Calculated properties

r2SCAN+rVV10 run on bare (0001)-oriented ruthenium surface, surface Ru atom (bonded to H and 9 Ru, and to P of the adsorbate; 0.1 Å above the adsorbate-free surface's top heavy atom; one of 3 alike) beside reacted PH3 (split into P (on Ru) and 3 × H (on Ru)), surface coverage 0.99 nm⁻² (remark: other products may be lower) finished: Ru–H bond length = 1.83 Å, lower end of the Ru–Ru bond-length range = 2.61 Å, maximum Ru–Ru bond length = 2.84 Å, d(Ru–P_ads) = 2.28 Å
r2SCAN+rVV10 run on bare, unpassivated (110) RuAl, surface Ru atom (bonded to H, 6 Al and 4 Ru; level with the adsorbate-free surface's top heavy atom; one of 2 alike) beside reacted SiH3 (split into SiH (on Ru) and 2 × H (on Ru)), surface coverage 1.00 nm⁻² (remark: other products may be lower) finished: Ru–H bond length = 1.86 Å, d_min(Ru–Al) = 2.56 Å, longest Ru-Al bond distance = 2.61 Å, lower end of the Ru–Ru bond-length range = 2.95 Å, maximum Ru–Ru bond length = 3.01 Å